r2SCAN predicts that Hf0.5Zr0.5O2 in the tetragonal P42/nmc phase with 6.25% titanium substitution on the cation sublattice (stress-free, Hf15Zr15Ti2O64 SQS supercell, one configuration) (remark: not checked against measurements; the tetragonal cell is distorted, and is tetragonal only on average) has a calculated band gap (counting any defect levels) of 3.78 eV. PBEsol gives the band of the twist of CH2 bonded to C and S (mixed with the rock of CH3 bonded to C; the higher in wavenumber of 2 such; one mode per cell) at the reacting site after the step EtSH → SEt* + H* (EtSH dissociates at a bond to H) on bare Cu(111) surface (0.9 nm² per periodic cell) (remark: not checked against measurements; the product may have lower forms) an infrared intensity (per cell, field normal to the surface) of 0.4 km/mol. LDA gives polar orthorhombic (Pca21) Hf0.5Zr0.5O2 with Ge on 6.25% of the cation sites ((111) film at -2% biaxial strain, one quasi-random Hf15Zr15Ge2O64 cell, lowest unconstrained path found for polarization reversal in 32 formula units) (remark: not checked against measurements; the path passes a structure below both polar states) a switching barrier of 2.3 meV per formula unit. RPBE on rescaled PBEsol geometries predicts that a self-supporting film (orientation (100), thickness 0.52 nm) of cobalt (Fm-3m, cubic) (3 atomic layers thick, [001] transport direction, T = 300 K) (remark: not checked against measurements) has a ballistic conductance per width (Fermi level shifted by -0.2 eV) of 9.82 G₀/nm, a ballistic conductance per width (Fermi level shifted by -0.1 eV) of 9.94 G₀/nm, a ballistic conductance per width (Fermi level shifted by +0.1 eV) of 11.8 G₀/nm and a ballistic conductance per width (Fermi level shifted by +0.2 eV) of 11.3 G₀/nm. r2SCAN + transition-state theory with r2SCAN vibrations gives an aluminum interstitial (Al_i) in tantalum trialuminide (I4/mmm, tetragonal) (tetragonal D0_22-ordered, space group I4/mmm (No. 139)) (remark: this method missed its lab check on diffusion in compounds) a log10 of the defect's own diffusion coefficient in cm²/s at 300 °C (along c) of -16.6. r2SCAN on r2SCAN+rVV10 geometries predicts that a substrate-free ZrO2 film 5 cation layers thick, cut parallel to the (201) plane of the antipolar Pbca crystal (Miller indices referred to a 10.1 × 5.3 × 5.1 Å cell, clean surface) (remark: not checked against measurements; it may have no barrier to the lower form; only metastable) has a surface energy (mean of both faces) of 1.54 J/m2, an energy relative to the bulk monoclinic (P21/c) phase of 764.6 meV per cation and a magnitude of the difference between its faces' vacuum levels of 0.28 eV. r2SCAN predicts that H-decorated O vacancy near the interface of amorphous Al2O3 on amorphous InGa3Zn2O8 (0.7 Å from interface 1 on the amorphous Al2O3 side) (remark: one site in one model; one charge is only metastable; the passivant doesn't stay bonded at the defect; includes a wider rearrangement of the stack; the same calculation in HSE06 missed its lab check) has a transition level above valence band of amorphous InGa3Zn2O8 (+3/+1) of 2.23 eV. PBEsol gives the band of the umbrella of CH3 bonded to N (4 modes per cell) at the reacting site after the step Hf(NEtMe)4 → Hf(NEtMe)3* + NEtMe* on bare Si(100), with buckled dimers (p(2×2)) (1.2 nm² cell) (remark: not checked against measurements; the product may have lower forms; rough, from few k-points) an infrared intensity (per cell, summed over both in-plane directions) of 99 km/mol. LDA gives perovskite LaInO3 (stress-free, space group Pnma, pseudocubic axes a ≤ b ≤ c, single domain at 0 K and fixed strain) (remark: not checked against measurements) a permittivity between fields of ±1 MV/cm (along a) of 28.4, a polarization induced by 1 MV/cm (along a) of 2.43 μC/cm² and an energy density stored at 1 MV/cm (along a) of 1.21 J/cm³. ωB97M-V//ωB97X-D3(BJ) gives dissociative ionization of gaseous TaO2 into TaO + O⁺ + 2 e⁻ by electron impact (remark: not checked against measurements) a thermochemical threshold energy at 0 K of 20.29 eV. r2SCAN+rVV10 gives the reaction Si-Si + NH3 → Si-NH2 + H-Si of one molecule with one Si-Si bond in hydrogenated amorphous SiC with 42 atomic percent hydrogen (simulated as Si40C44H60) (at one 2.39 Å bond picked for a low transition state, with the attacked Si bonded to 2 C and 2 Si, and the leaving Si to 1 H, 2 C and 1 Si at angles of 98°, 116° and 116° to the bond) (remark: not checked against measurements; the glass is a bond-switching model) an energy of the molecule beside the bond before it reacts (relative to the free gas and the empty glass) of -0.03 eV. ωB97M-V//ωB97X-D3(BJ) predicts that the gas-phase dissociative electron attachment e⁻ + AlMe2(iPr) → AlMe2⁻ + iPr (remark: not checked against measurements) has a thermochemical threshold energy at 0 K of 2.22 eV. r2SCAN gives an O atom (bonded to 3 Ga; 2.77 Å from the defect) at an O vacancy holding one H (charge +1; as H on metal; the missing O was bonded to 1 In and 2 Ga; nearest metals Ga at 1.9 Å, In at 2.5 Å, Ga at 2.9 Å, Ga at 2.9 Å and Ga at 3.3 Å) in a-In–Ga–Zn–O with cation ratio In:Ga:Zn = 1:4:1 (remark: such values missed their lab check; a learned potential made the glass) a quadrupole coupling C_Q of ¹⁷O of 5.47 MHz and a field-gradient asymmetry η of 0.79. PBEsol on HSE06 geometries gives the mean line of the regular O atoms inside the amorphous SiO2 in a stack of SiO2 on diamond(111) (remark: one small model of the interface) a standard deviation over atoms of the initial-state O 1s shift of 0.16 eV. HSE06-D3(BJ)//r2SCAN+rVV10 predicts that the reaction GaH(g) → GaH* (adsorption of a growth species) on clean GaN(10-10) (1.32 nm² cell) (remark: not checked against measurements) has an adsorption energy (negative if bound) of -2.62 eV. PBE0-D3(BJ)/SMD//B3LYP-D4 gives the aqueous cleavage of the Si-N bond of Si(NH2)3-N(CH3)2 (a cluster model of SiCN) by acid hydrolysis with H3O⁺ (3 further explicit waters, etchant at 1 mol/L, associative path) (remark: this method missed its lab check) a Gibbs energy of the reactant complex relative to the separated reactants (25 °C) of -46.4 kJ/mol, a Gibbs energy of the first transition state relative to the separated reactants (Si-O forms, 25 °C) of -14.1 kJ/mol, a Gibbs energy of the first intermediate relative to the separated reactants (adduct, 25 °C) of -24.9 kJ/mol, a Gibbs energy of the second transition state relative to the separated reactants (3 H transfers, 25 °C) of -18.3 kJ/mol, a Gibbs energy of the second intermediate relative to the separated reactants (adduct, 25 °C) of -94.3 kJ/mol and a Gibbs energy of the third transition state relative to the separated reactants (Si-N breaks and H transfer, 25 °C) of -59.5 kJ/mol.